Calculated properties

Calculations on Y3CoZn2Al3 [P-62m] with MS-B86bl yield a cell volume per atom of 19.7 Å3/atom.
With MACE-MPA-0 (machine-learned potential), we obtain for Al7Sb5As2 [R3m] (at 3 gigapascals) a cell volume per atom of 26.7 Å3/atom.
Calculations on Ti2TaV3C4 [P-3m1] with r²SCAN yield a DOS within ~0.2 eV of E_F of 0.454 states/eV per atom, a spin polarisation of the electronic states near the Fermi level of 20.62 % and a maximum local spin moment of 0.863 Bohr magnetons.
With PBEsol, we obtain for ScCoC [P42/mmc] ((100)-layered antiferromagnetic order) a computed VBM–CBM gap of 0.00 eV.
With LDA, we obtain for SrCuMnGe2 [I-4m2] a DOS within ~0.2 eV of E_F of 0.593 states/eV per atom, a spin polarisation of the electronic states near the Fermi level of -3.71 %, a G_VRH of 49.52 GPa, an isotropic Young's modulus in the Voigt–Reuss–Hill (VRH) scheme of 123.9 GPa, an elastic stiffness constant C11 of 155.9 GPa and an elastic stiffness constant C12 of 30.59 GPa.
With optB88-vdW, we obtain for LuNb2Al4 [I4/mmm] a heat of formation of -0.42 eV atom⁻¹.
Calculations on NbCu2Al6 [Fmmm] with MACE-MPA-0 (machine-learned potential) yield a frequency of the lowest Γ-point optical mode (negative values denote imaginary frequencies) of -36.49 1/cm.
With PBEsol, we obtain for LaZr [Pm-3m] a cell volume per atom of 26.7 Å3/atom.
Calculations on Mg2HgSe2Te [Cm] with TPSSh yield a computed VBM–CBM gap of 1.85 eV.
With vdW-DF3-opt2, we obtain for a sheet of Sn2SeTe (-1% biaxial strain in its plane) an ionization potential (IP) of 4.34 eV.
Calculations on TaNbS4 [P-3m1] with HSE06+D3(BJ) yield a DOS within ~0.4 eV of E_F of 0.560 states/eV per atom.
With HSE06, we obtain for L12 titanium trialuminide [Pm-3m] ((001)-plane biaxial strain: -1.5%) a DOS within ~0.2 eV of E_F of 0.437 states/eV per atom and a Fermi velocity averaged over the Fermi surface of 6.699 10⁵ m/s.
With r²SCAN, we obtain for TiV2CrN4 [R3m] (lattice parameters set to TiNb2CrN4 values) a magnetization M of 0.70 Bohr magnetons per atom.
Calculations on HgPb3Se2Te2 [Cmmm] ((010) plane strained biaxially by +2.4%, remaining dimensions unchanged) with PBEsol yield a computed VBM–CBM gap of 0.00 eV.
With HSE06, we obtain for Ta6InSn [Pm-3] (remark: doubtful: it includes the strain energy of another functional's geometry) a heat of formation of -0.03 eV atom⁻¹.
Calculations on PdV2Se6 [C2/m] with optPBE-vdW (remark: doubtful: it includes the strain energy of another functional's geometry) yield a heat of formation of -0.52 eV atom⁻¹.
Calculations on Ti2Al3Pt3 [R-3m] with r²SCAN yield a unit-cell parameter a of 5.569 Å, a length of lattice vector c of 27.22 Å, a density of 10.38 g/cc and an average nearest-neighbor distance ⟨d_NN⟩ of 2.650 Å.
With rSCAN, we obtain for RbLa2TlSe4 [P-6m2] a directionally averaged hole effective mass (harmonic mean) of 1.081 mₑ.
Calculations on Ni5MgAs [P4/mmm] with rMS-RPBEl yield a cell volume per atom of 12.4 Å3/atom.
With PBEsol, we obtain for C3H9Br2ISe [C2/c] (remark: doubtful) a directionally averaged hole effective mass (harmonic mean) of 3.791 mₑ.
Calculations on W2Ir3Ru3 [P-3m1] with PBEsol yield an elastic stiffness constant C33 of 735.6 GPa, an elastic stiffness constant C44 of 197.8 GPa, a Voigt-Reuss-Hill Poisson ratio ν_VRH of 0.249, a longitudinal wave velocity of the polycrystalline aggregate of 5.995 km s⁻¹, a v_t (polycrystal) of 3.465 km s⁻¹ and a Debye temperature (elastic) of 474.5 K.
With PET-OMAD-S (machine-learned potential), we obtain for Ir8Li3CuGe4 [I4/mmm] a frequency of the lowest Γ-point optical mode (negative values denote imaginary frequencies) of 80.78 1/cm.
Calculations on C2H3InClN [P21/m] (at 0.5 GPa) with TPSS yield a directionally averaged hole effective mass (harmonic mean) of 0.140 mₑ.
Calculations on CaMgSb [I4/mmm] (-3% uniaxial strain along [001]) with r²SCAN+rVV10 yield a DOS within ~0.2 eV of E_F of 0.213 states/eV per atom.
With r²SCAN, we obtain for NaBi2TaO6 [R3] (R3 order with 50% unlike pairs) a directionally averaged hole effective mass (harmonic mean) of 3.822 mₑ and an energy relative to the R3 ordering with 100% unlike pairs of 27.00 meV atom⁻¹.
Calculations on CaNi2Sb2O4Se2 [I4/mmm] with LDA yield a computed VBM–CBM gap of 0.00 eV.
Calculations on Sb2AsS2 [C2/m] with r²SCAN yield a computed minimum direct band gap of 0.594 eV.
With r²SCAN, we obtain for KU2Te6 [Immm] (+0.75% uniaxial strain along [001]) a cell volume per atom of 35.2 Å3/atom.
Calculations on Mg3Cu2Zn2P4 [P-3m1] (ε_[11-20] = -0.8%, uniaxial) with MVS yield a DOS within ~0.4 eV of E_F of 0.037 states/eV per atom.
Calculations on rh-indium(III) oxide (strained +1.5% in shear between [0001] and [1-100]) with r²SCAN yield an energy relative to the unstrained structure of 0.649 meV atom⁻¹ and a shear stress component of 0.991 GPa.
With PBEsol, we obtain for K2PdS2 [Cmc21] an electron effective mass m* of 0.74 mₑ.
Calculations on SbOBr [P4/nmm] with rev-vdW-DF2 yield a cell volume per atom of 20.0 Å3/atom.